Calculated properties

## InGaPAs (R3m)
AM05 results
average volume per atom: 24.6 Å³ per atom

## Al2SbBi (R3m)
DFT (PBE) results
average volume per atom: 31.8 Å³ per atom

## HfTiN2 (P-6m2)
PW91 results
average volume per atom: 10.7 Å³ per atom

## Hf2WMoN4 (hafnium tungsten molybdenum nitride) (C2/m), ε_[010] = -1.2%, uniaxial
PET-OMat-S (machine-learned potential) results
average volume per atom: 10.9 Å³ per atom

## TiSiGe (F222)
MACE-MPA-0 (machine-learned potential) results
average volume per atom: 15.1 Å³ per atom

## intermetallic HfTi4Fe24 (I-43m)
DFT (PBE) results
average volume per atom: 12.3 Å³ per atom

## SnSiO4 (Cmmm), (001) in-plane biaxial strain of -2%
rigid-ion Morse (force field) results
average volume per atom: 9.8 Å³ per atom

## Hg5S2Se2Te (I-4m2)
PET-OMat-S (machine-learned potential) results
average volume per atom: 30.4 Å³ per atom